r2SCAN meta-GGA gives a Si dangling bond (backed by three Si) with added F near the interface of HfO2/SiO2 on Si(001) (0.6 Å into the silicon from its upper (001) interface with SiO2 (interface 1)) (remark: one site in one model; the site was built around H, so may be tight; a lower structure may be missing; not checked against measurements) an E(products) − E(reactants) for passivation by atom exchange with molecular F2, with εF at silicon midgap of -4.91 eV and an energy of the passivation reaction consuming HF and liberating 1/2 H2, for a Fermi level in the middle of the Si gap (negative values exothermic) of -2.09 eV. r2SCAN on r2SCAN+rVV10 geometries gives a C atom (in C6O5W; bonded to O and W, and to N of the surface) of reacted W(CO)6 (split into C6O5W (on Ga and N) and O (on Ga)) on bare GaN (10-10) substrate (at a coverage of 1.01/nm²) (remark: other products may be lower; less sure, as electrons probably drifted into a level that the hole pulls down) a Bader charge of C with the core hole (hole charge included) of 0.10 e and a change in adsorbate Bader electron population from the ground state to the core-hole state (overestimates electron transfer) of 0.89. PBEsol on r2SCAN+rVV10 geometries gives a short-circuited Mo(110)/wurtzite Al0.67Sc0.33N(0001)/Mo(110) capacitor (8 cation planes thick, ordered alloy with zigzag chains of the rarer cation, bcc Mo strained to fit the film, abrupt single-domain model, with 1/3 N removed and 1/3 O added for each outermost cation at its top interface, polarized toward the top interface) (remark: not checked against measurements; includes any change in the interface's reconstruction) an interface N replacement energy vs. the stoichiometric interface and N2 and O2 at 0 K (uncorrected) of -2.95 eV per N replaced. rev-vdW-DF2 predicts that Cu(hfac)(vtms) adsorbed on Al/Cu-terminated η2-CuAl(001) (axes b < c < a) (hfac: hexafluoroacetylacetonate, vtms: vinyltrimethylsilane, SiC5H12) has a shortest bond between an Cu atom of the adsorbate and an Cu atom of the surface of 2.49 Å, a d_min(Cu–Al), adsorbate Cu to surface Al of 2.61 Å, a d_min(O–Al), adsorbate O to surface Al of 1.78 Å, a d_min(C–Al), adsorbate C to surface Al of 2.17 Å, a maximum Cu-C bond length within the adsorbate of 2.22 Å and a longest carbon-carbon bond length in the adsorbate of 1.53 Å. DFT (PBEsol) gives the band of the Ga-O stretch of O bonded to Ga and Mo (mixed with the Mo-O stretch of O bonded to Ga and Mo; the higher in wavenumber of 2 such; one mode per cell) at the reacting site after the step O-H* + O-MoO2Cl* → (O)2MoO2* + HCl (earlier: MoO2Cl2 binds at O-H and loses Cl as HCl) on OH-terminated amorphous InGaZnO4 (6.9 OH nm⁻²) (in-plane cell area of 1.2 nm²) (remark: not checked against measurements; one small patch, and a learned potential made the glass; the product may have lower forms; rough, from few k-points) an IR band intensity per simulation cell (sum over both field directions parallel to the surface) of 12 km/mol. binary-encounter-Bethe (BEB) theory on G0W0 levels//ωB97X-D3(BJ) predicts that gaseous Ru(cod) (name: (1,5-cyclooctadiene)ruthenium) (remark: not checked against measurements) has an electron-impact total ionization cross section (TICS) at 8 eV of 0.546 Å², an electron-impact total ionization cross section (TICS) at 10 eV of 2.28 Å², an electron-impact total ionization cross section (TICS) at 12 eV of 4.40 Å², an electron-impact total ionization cross section (TICS) at 15 eV of 8.52 Å², an electron-impact total ionization cross section (TICS) at 20 eV of 15.3 Å² and an electron-impact total ionization cross section (TICS) at 30 eV of 24.3 Å². harmonic transition-state theory on r2SCAN+rVV10//rev-vdW-DF2 gives the decomposition of surface-bound RuOF4 to surface-bound RuOF3 and F on Ru(0001) with 15.7 coadsorbed Zn atoms per nm² (in-plane cell area 1.02 nm²) (remark: the same calculation in rev-vdW-DF2 missed its lab check on clean surfaces' barriers; an adsorbed state may be short-lived; the barrier may be far too high, as the path may not begin at the reactant's lowest pose; may be too fast, as any rise to the separated fragments isn't counted) a decadic logarithm of the forward rate coefficient in s⁻¹ at 200 °C of 10.0, a decadic logarithm of the forward rate coefficient in s⁻¹ at 300 °C of 10.4 and a decadic logarithm of the forward rate coefficient in s⁻¹ at 400 °C of 10.7. HSE06 hybrid DFT predicts that an iridium-for-zinc substitution in ZnO (zinc(II) oxide) (lowest-energy configuration for each charge state) (remark: not checked against measurements) has a lowest principal value of the elastic dipole tensor for q = +1, EF = E_VBM (positive = expansive) of 4.2 eV, a middle eigenvalue of the elastic dipole tensor, charge state +1, EF at the valence band maximum (positive for lattice expansion) of 8.8 eV and a largest elastic dipole eigenvalue at charge +1, Fermi energy at the valence-band maximum (positive if the lattice expands) of 12.4 eV.